Computed values

According to r2SCAN+rVV10, wurtzite-stannite Cu₂CdSiSe₄ has a phononic thermal conductivity κph parallel to the crystallographic a axis at room temperature from the BTE at the r2SCAN level of 3.06 W/mK, a lattice thermal conductivity along the b axis at room temperature (BTE, r2SCAN) of 2.14 W/mK, a lattice thermal conductivity along [001] at room temperature obtained by solving the BTE with r2SCAN force constants of 3.13 W/mK, a MFP below which phonons contribute 50% of κ_lat at room temperature (r²SCAN, BTE) of 132.1 nm, a direction-averaged phonon thermal conductivity of the isotopically pure crystal at room temperature from the Boltzmann transport equation with r2SCAN of 2.80 W/mK and a four-phonon (4ph) share of scattering among the phonons responsible for heat transport at room temperature from the Peierls–Boltzmann equation in r2SCAN of 16.0 %.
At the Meep, on r2SCAN+rVV10 level, orthorhombic La₃As₂O (Pnma) shows a wire-grid PER at 193 nm of 24.3 dB and a 193 nm transmittance as a wire-grid polarizer of 29 %.
At the r2SCAN level, tetragonal GeSiS₄ (I4̄) shows a theoretical Eg (direct) of 3.00 eV.
At the perturbation theory (r2SCAN) level, tetragonal Cd₃BeTe₄ (I4̄2m) (temperature: 300, bands: hse06, carriers: electrons, doping: 19) shows a high-frequency dielectric constant ε∞ used in the AMSET calculation of 7.4.
At the r2SCAN level, tetrataenite (FeNi) shows a theoretical bandgap energy of 0.0 eV.
According to r2SCAN, CaBeGe (P-6m2) has a net transport spin polarization along the majority-spin direction of 0.00 %, a smallest principal plasma frequency of 2.46 eV, a maximum plasma frequency over all directions of 3.74 eV, a ρ0λ of 23.4 10⁻¹⁶ Ω m², a minimum ρλ over the transport axes of 20.2 10⁻¹⁶ Ω m² and a resistivity scaling figure of merit ρ0 × λ (worst axis) of 34.0 10⁻¹⁶ Ω m².
At the the bands' velocities (r2SCAN, with PBEsol's spin-orbit correction) level, Sc3SnB (Pm-3m) shows a plasma frequency (r2SCAN, with any SOC correction) of 1.50 eV.
At the r2SCAN with the gap of VASP's G0W0 from r2SCAN, with independent particles level, monoclinic LiLa₂RuO₆ (P2₁/c) (gap: G0W0, wavelength: 365, period: 100, width: 30, height: 150) shows a n_film(365 nm) of 2.84 and a thin-film extinction coefficient (k) at λ = 365 nm of 0.26.
According to r2SCAN with the coupling to phonons, tetragonal Cu₃Ga (I4/mmm) has a γ (r2SCAN) of 3.40 mJ/(mol K²).
According to HSE06, orthorhombic MnMoN₂ (Pbcm) has a theoretical bandgap energy of 1.2 eV.
At the HSE06 level, cubic Cd₄OS₃ (P4̄3m) shows a theoretical bandgap energy of 1.4 eV.
According to r2SCAN, trigonal BiRu₂O₆ (P3̄1m) has a volume per atom of 13 Å³/atom.